hybrid DFT (HSE06) predicts that extra O atom at an interstitial site near the amorphous Al2O3/amorphous SiO2 interface (interface 1, depth 2.0 Å into a-Al2O3, CN(Al) = 1 and CN(O) = 1 for charge +1, CN(Al) = 3 for charge -2) (remark: one site in one model; a metastable level; includes a wider rearrangement of the stack; not converged with the cell's size; its depth differs with its charge; this method missed its lab check) has a trap energy E_T − E_V for the 0/-1 transition, with respect to the a-Al2O3 valence band of 1.65 eV, a trap depth below the conduction band of amorphous Al2O3, 0/-1 transition of 3.79 eV, a trap energy E_T − E_V for the 0/-1 transition, with respect to the a-SiO2 valence band of 2.16 eV, a trap depth below the conduction band of amorphous SiO2, 0/-1 transition of 5.31 eV, a trap energy E_T − E_V for the -1/-2 transition, with respect to the a-Al2O3 valence band of 1.48 eV and a trap depth below the conduction band of amorphous Al2O3, -1/-2 transition of 3.96 eV.
hybrid DFT (HSE06) predicts that extra O atom at an interstitial site near the amorphous Al2O3/amorphous InGaZn4O7 interface (0.3 Å from interface 2 in a-Al2O3, bonded to 3 Al for q = 0 and to 3 Al for q = -2) (remark: one site in one model; a metastable level; the defect moves or rebonds away from this site; not converged with the cell's size; this method missed its lab check) has a trap energy E_T − E_V for the -1/-2 transition, with respect to the a-Al2O3 valence band of 1.38 eV and a trap depth below the conduction band of amorphous Al2O3, -1/-2 transition of 4.05 eV.
hybrid DFT (HSE06) predicts that interstitial H near the interface of Al2O3 on cation-terminated In0.5Ga0.5As(001) (4.3 Å into the In0.5Ga0.5As from interface 1, the upper cation-terminated (001) face of In0.5Ga0.5As against Al2O3, bonded to 1 As at charge +1, bonded to 1 Ga at charge -1) (remark: one site in one model; one charge is only metastable; its depth differs with its charge; this method missed its lab check) has a trap energy E_T − E_V for the +1/-1 transition, with respect to the a-Al2O3 valence band of 3.11 eV and a trap depth below the conduction band of amorphous Al2O3, +1/-1 transition of 2.32 eV.